{"formula": "Rb₂MgCrH₆", "sg": "P-3m1, #164", "xc": "HSE06", "magnetic moment per atom [μB per atom]": 0.20}
{"formula": "CrSCl", "sg": "Pmmn, #59", "case": "2D form, 1 layer", "xc": "r2SCAN", "magnetic moment per atom [μB per atom]": 1.00}
{"formula": "Ti₃Al₂", "sg": "C2/m, #12", "xc": "N12", "magnetic moment per atom [μB per atom]": 0.00}
{"formula": "TaRuO₄", "sg": "I4₁md, #109", "case": "(110) facet, 9.6 Å film", "xc": "HSE06", "magnetic moment per atom [μB per atom]": 0.17}
{"formula": "FeSb₂O₆", "sg": "P4₂/mnm, #136", "xc": "PBEsol", "magnetic moment per atom [μB per atom]": 0.47}
{"formula": "MnAsS4", "sg": "C2/m", "case": "sheet, 2 layers", "xc": "LDA", "magnetic moment per atom [μB per atom]": 0.33}
{"formula": "CoC4N2H8O4", "sg": "C2/m", "case": "sheet, 2 layers", "xc": "HSE06+D3", "magnetic moment per atom [μB per atom]": 0.16}
{"formula": "Al₃VO₆", "sg": "Cm, #8", "xc": "HSE06", "magnetic moment per atom [μB per atom]": 0.20}
{"formula": "CoAgAl₂", "sg": "P-3m1, #164", "xc": "HSE06", "magnetic moment per atom [μB per atom]": 0.34}
{"formula": "MnPtCuAl", "sg": "F-43m, #216", "case": "(110) facet, 4.2 Å film", "xc": "PBEsol+SOC", "magnetic moment per atom [μB per atom]": 1.07}
{"formula": "Fe₂P₂O₇", "sg": "C2/m, #12", "case": "(010) facet, 12.0 Å film", "xc": "HLE16", "magnetic moment per atom [μB per atom]": 0.73}
{"formula": "FePt₄Pd", "case": "thin (101)-oriented layer, about 11 Å thick", "xc": "HSE06", "magnetic moment per atom [μB per atom]": 0.89}
{"formula": "CaLaCo4As4", "sg": "P4/mmm", "case": "(101) surface, 7.4 Å film", "xc": "r2SCAN", "remark": "doubtful: the cells may be in different spin or electronic states, so their differences needn't come from the stated change", "magnetic moment per atom [μB per atom]": 0.25}
{"formula": "La3Cu2Sn2", "sg": "Immm", "case": "(100) surface, 4.4 Å film", "xc": "r2SCAN", "magnetic moment per atom [μB per atom]": 0.12}
{"formula": "Co4Ni3", "sg": "Immm", "xc": "vdW-DF2", "magnetic moment per atom [μB per atom]": 1.17}
{"formula": "CoPt2Ni", "case": "(100) film, about 9 Å thick ({110} on the underlying tetragonal axes), with Ru for the outermost Pt", "xc": "HISS", "magnetic moment per atom [μB per atom]": 1.43}